Calculated properties

lithium thallium chloride LiTl$_{3}$Cl$_{6}$ (#14) | HSE06 | calculated min. direct gap: 2.63 eV | calculated band gap including spin-orbit coupling: 2.51 eV | calculated SOC-corrected minimum direct gap: 2.64 eV
SrZnAsCl (#166) | HSE06 | calculated min. direct gap: 1.37 eV | calculated band gap including spin-orbit coupling: 1.29 eV
potassium magnesium tin germanide K$_{4}$Mg$_{2}$SnGe (#38) | HSE06 | calculated min. direct gap: 0.66 eV | calculated band gap including spin-orbit coupling: 0.33 eV | calculated SOC-corrected minimum direct gap: 0.63 eV
sodium bismuth indium sulfide Na$_{2}$BiInS$_{4}$ (#10) | HSE06 | calculated min. direct gap: 2.71 eV | calculated band gap including spin-orbit coupling: 1.85 eV | calculated SOC-corrected minimum direct gap: 2.30 eV
Cs2NaVF6 (C2/m) | HSE06 | calculated min. direct gap: 3.66 eV
Rb2Si2S5 (C2/c) | HSE06 | calculated min. direct gap: 4.38 eV | calculated band gap including spin-orbit coupling: 4.38 eV
barium scandium plutonium oxide Ba$_{2}$ScPuO$_{6}$ (#225) | HSE06 | calculated min. direct gap: 2.70 eV
HgP2 (P63/mmc) | GW (G0W0 from r²SCAN) | calculated min. direct gap: 0.93 eV | quasiparticle renormalization factor Z at the VBM: 0.77 | quasiparticle weight at the conduction band minimum: 0.78 | calculated band gap including spin-orbit coupling: 0.69 eV | calculated SOC-corrected minimum direct gap: 0.91 eV